At the HSE06 level, Al on Ga's site next to a vacancy of Ga in wurtzite GaN (space group P63mc) (charge -1, spin 1, about C1 symmetry, nucleus: Ga with 4 N at 1.92 to 1.96 Å, 1.92 Å from the atom with the most spin, the 3rd highest in isotropic coupling's size of 3 such) (remark: the isotropic part lacks core polarization) shows a ⁶⁹Ga isotropic hyperfine coupling of -49.9 MHz and an axial hyperfine coupling constant b of ⁶⁹Ga (with A∥ = a + 2b) of 0.66 MHz.